DFT results

crystal  space group  functional  result
Ba2GaNbO6  Fm-3m  DFT (PBEsol)  GH 90.37 GPa; modulus of elasticity (Hill average) 229.6 GPa; Voigt-Reuss-Hill Poisson ratio ν_VRH 0.271; longitudinal sound speed in the polycrystalline material 6.476 km/s; S-wave velocity of the polycrystalline material 3.632 km/s
GaAl2Te3  C2/m  rev-vdW-DF2  cell volume per atom 31.1 Å³ per atom
In7GaSe4S4  P3m1  r2SCAN+D3(BJ)  cell volume per atom 27.4 Å³ per atom
K3Na2Br5  I4/mmm  DFT (r2SCAN)  theoretical direct band gap 4.810 eV